At the DD-PBE0 on HSE06 geometries level, a defect pair of antisite B on the N sublattice and antisite N on the B sublattice in h-boron nitride (charge state -1, total spin S = 1/2, near-C1 symmetry, experimental lattice constants) (remark: this charge is never the stable one) shows a net spin on all the B atoms of 0.89 electrons and a net spin on all the N atoms of 0.11 electrons.